DFT results

Task: estimate the B2GP-PLYP-D3(BJ)//ωB97X-D3(BJ) result for gaseous IrOCl (name: chlorooxoiridium) (remark: not checked against measurements; spin-contaminated).
Answer: vertical ionization energy 10.39 eV and adiabatic ionization energy 10.20 eV